First-principles data

formula, system, functional, remark, "shortest Si–N distance between the molecule and the surface (Si in the molecule, N in the surface) [Å]"
amorphous Si3N4 with 4.3 NH2 and 4.3 NH per nm², "Si2H6 adsorbed, 1.16 nm² cell", r²SCAN+rVV10, one patch of a glass that a learned potential made; the slab has a lower form, 3.07